At the DFT-HSE06 level, a (010) slab of Al2GaPSb2 (Cm, no. 8) (4.2 Å film) shows a surface energy of 0.52 J/m2.
According to DFT-r2SCAN, Sc2AsSe (R-3m) has an atomic volume of 20.5 Å^3/atom.